Sc2SiSe in R-3m by LDA (remark: doubtful: it includes the strain energy of another functional's geometry) -> formation energy from the elements -1.2 eV per atom
Sn2PtS6 in R-3, sheet, 1 layer by r²SCAN+rVV10 (remark: doubtful: it includes the strain energy of another functional's geometry) -> formation energy from the elements -0.5 eV per atom
GaScO3 in R3c by HSE06 -> formation energy from the elements -2.8 eV per atom
Zr3NiO in Cmcm by GGA-PBEsol -> formation energy from the elements -1.4 eV per atom
Mg2Ni3O8 in C2/m by HSE06 -> formation energy from the elements -1.4 eV per atom
ordered Mg0.5Hg0.5I in R-3m by SevenNet-l3i5 (machine-learned potential) (remark: doubtful: it relaxed to a cell whose proportions differ from the given one's by over 8%) -> formation energy from the elements -0.8 eV per atom
Cu4Zn2Sn2Se3STe4 in Cm by GGA-PBEsol -> formation energy from the elements -0.3 eV per atom
ordered Hg0.2Mg0.7Zn0.1Se0.2Te0.8 in Cm by r²SCAN (remark: doubtful: it includes the strain energy of another functional's geometry) -> formation energy from the elements -0.9 eV per atom
ordered YCuGe0.5Sn0.5 in P3m1 by MACE-MPA-0 (machine-learned potential) -> formation energy from the elements -0.6 eV per atom
W2Mo4NbCrC8 in Cm by r²SCAN -> formation energy from the elements -0.2 eV per atom
MgAl2Se2Te2 in C2 by HSE06 -> formation energy from the elements -0.9 eV per atom
Nb4Sn3 in I4/mmm by HSE06 (remark: doubtful: it includes the strain energy of another functional's geometry) -> formation energy from the elements -0.2 eV per atom